First-principles data

compound, space group, system, theory, remark, result, experimental value
Fe2AgSbTe4, Aem2, under biaxial strain of +1.2% in the (001) plane, DFT-HSE06, -, largest local spin magnetic moment μ_spin 3.356 Bohr magnetons, -
CoFeLa2O6, R-3, under uniaxial strain of -0.75% in the [0001] direction, DFT-r2SCAN, -, "largest local spin magnetic moment μ_spin 3.931 Bohr magnetons; E_strained − E_unstrained 0.571 meV per atom; uniaxial stress (+ tensile, − compressive) -1.931 GPa", -
rock-salt CoO, Fm-3m, -1.6% biaxial strain in the (110) plane, DFT-HSE06, not the ground state, largest local spin magnetic moment μ_spin 2.722 Bohr magnetons, "unstrained CoO (Fm-3m): ordered moment = 3.8 μB (for Co, bulk)"
MnSc2TeO8, Cmmm, spins antiparallel between neighbouring (001) planes, DFT-r2SCAN, -, largest local spin magnetic moment μ_spin 2.871 Bohr magnetons; 50th-percentile optical transition energy 6.457 eV; energy relative to the FM-initialized state -0.36 meV per Mn atom, -
CrUBa2O6, Fm-3m, -, PBEsol+U+SOC, -, largest local spin magnetic moment μ_spin 2.654 Bohr magnetons; magnitude of the largest atomic orbital magnetic moment 0.936 Bohr magnetons, -
BaVCl6, R-3, spins up-up-down, DFT-r2SCAN, -, largest local spin magnetic moment μ_spin 1.021 Bohr magnetons; relative energy (FM start = 0) 3.384 meV per V atom, -
stannite InMn2CuSe4, -, under uniaxial strain of +1% in the [110] direction, TASK, -, largest local spin magnetic moment μ_spin 4.434 Bohr magnetons, -
MnNaCs2H6, P-3m1, under biaxial strain of +1.5% in the (0001) plane, DFT-HSE06, -, largest local spin magnetic moment μ_spin 2.141 Bohr magnetons, -